Simulation summary

* Ra2SbI (space group R-3m): G0W0@r²SCAN (with r²SCAN's spin-orbit coupling added) calculated least direct gap by G0W0 with spin-orbit coupling 2.03 eV, calculated excess of the least direct gap over the band gap by G0W0 with spin-orbit coupling 0.05 eV
* Sc2O2(OH)F (space group Pm): G0W0@r²SCAN calculated least direct gap by G0W0 with spin-orbit coupling 7.66 eV, calculated excess of the least direct gap over the band gap by G0W0 with spin-orbit coupling 0.32 eV
* CsAsH2 (space group Cmcm): G0W0@r²SCAN (with r²SCAN's spin-orbit coupling added) calculated least direct gap by G0W0 with spin-orbit coupling 3.62 eV, calculated excess of the least direct gap over the band gap by G0W0 with spin-orbit coupling 0.36 eV
* BaGa2AsH2 (space group Cm): G0W0@r²SCAN (with r²SCAN's spin-orbit coupling added) calculated least direct gap by G0W0 with spin-orbit coupling 1.24 eV, calculated excess of the least direct gap over the band gap by G0W0 with spin-orbit coupling 0.00 eV
* WSiSe4 (space group Pca2_1): G0W0@r²SCAN (with r²SCAN's spin-orbit coupling added) calculated least direct gap by G0W0 with spin-orbit coupling 1.78 eV, calculated excess of the least direct gap over the band gap by G0W0 with spin-orbit coupling 0.00 eV
* Tl3InCl4 (space group Im-3m): G0W0@r²SCAN (with r²SCAN's spin-orbit coupling added) calculated least direct gap by G0W0 with spin-orbit coupling 2.31 eV, calculated excess of the least direct gap over the band gap by G0W0 with spin-orbit coupling 0.00 eV
* Ba3Zn2As2O2 (space group C2/m): G0W0@r²SCAN (with r²SCAN's spin-orbit coupling added) calculated least direct gap by G0W0 with spin-orbit coupling 1.65 eV, calculated excess of the least direct gap over the band gap by G0W0 with spin-orbit coupling 0.21 eV